Computed values

With LAK ΔSCF on r2SCAN geometries, we obtain for a Ta atom (bonded to 6 N at 2.13 to 2.37 Å; 4.3 Å into the electrode from the electrode's outer plane) in a stack of TaN(001)/m-HfO2(001)/TaN(001) stack (remark: atoms' shifts narrowly missed their lab check; one small model of the interface; the stack has a lower, rebuilt form) a difference of the Ta 4f binding energy from that of gaseous TaF5 (the solid's counted from the Fermi level, and the gas's from the vacuum level) of -11.56 eV and a core-level Ta 4f binding-energy shift (relative to the mean line inside the electrode) of 0.31 eV.